Computed values

[r²SCAN with HSE06 band edges] Na4AgF5 (space group Immm), chlorine substituting for fluorine, Wyckoff position 2d (0.5, 0, 0.5), growth conditions most favorable for the defect: E_f(q = 0, EF = E_VBM) = 1.20 eV
[r²SCAN with HSE06 band edges] kiddcreekite Cu6SnWS8, niobium substituting for tungsten, under the most favorable growth conditions for the defect: E_f(q = 0, EF = E_VBM) = 0.98 eV, E_f(q = -1, EF = E_VBM) = 1.20 eV
[r²SCAN+rVV10 with HSE06 band edges] BaYCuTe2Se (space group Cmcm), potassium substituting for barium, under the most favorable growth conditions for the defect: E_f(q = 0, EF = E_VBM) = 0.67 eV, E_f(q = -1, EF = E_VBM) = 0.70 eV
[r²SCAN+rVV10 with HSE06 band edges] α-Hf(HPO4)2·H2O, oxygen monovacancy, at (0.27, 0.72, 0.77), Wyckoff 4e, for the growth condition that minimizes the defect's E_f (remark: further charges may be stable; From another starting structure this defect rearranged the whole cell, so a lower form exists, its energies are upper limits, and its levels may be wrong): E_f(q = 0, EF = E_VBM) = 1.58 eV
[r²SCAN with HSE06 band edges] lead fluoride sulfate (space group C2/c), hydrogen interstitial defect, under the most favorable growth conditions for the defect: E_f(q = +1, EF = E_VBM) = -1.31 eV, E_f(q = -1, EF = E_VBM) = 5.04 eV
[r²SCAN with HSE06 band edges] Cd2GeSiP4 (space group I-4), Al on Si's site, in the growth that favours it most: E_f(q = 0, EF = E_VBM) = 1.13 eV, E_f(q = -1, EF = E_VBM) = 1.17 eV
[r²SCAN+rVV10 with HSE06 band edges] monoclinic germanium phosphide, germanium monovacancy, 4i site at (0.25, 0, 0.71), under the growth conditions most favorable for the defect (remark: further charges may be stable): E_f(q = -1, EF = E_VBM) = 1.60 eV, E_f(q = -2, EF = E_VBM) = 2.32 eV
[r²SCAN+rVV10 with HSE06 band edges] rocksalt lead selenide (space group Fm-3m), bromine substituting for selenium, under the most favorable growth conditions for the defect (remark: further charges may be stable): E_f(q = +1, EF = E_VBM) = -0.47 eV, E_f(q = 0, EF = E_VBM) = 0.25 eV